| Formula | System | Functional | Remark | Binding-energy shift of the Be 1s photoemission peak from its position in the defect-free material [eV] |
|---|---|---|---|---|
| α-BeO | H interstitial next to a F substitutional on O, charge 0, atom: Be with 1 F at 1.56 Å and 3 O at 1.62 Å, 1.6 Å from the defect | HSE06 ΔSCF on r2SCAN geometries | such values missed their lab check, which had only other elements | 0.41 |